Calculated properties

rocksalt PbS, neutral sulfur monovacancy (VS), supercell of 32 atoms, under lead-rich conditions | GGA-PBE | defect formation enthalpy ΔHf: 0.95 eV
α-cristobalite SiO₂(001) surface [P4₁2₁2, no. 92], 7.1-Å-thick slab | r²SCAN | conduction band minimum below the vacuum level: 4.12 eV [observed: SiO2 (amorphous): electron affinity = 0.9 eV (298 K)]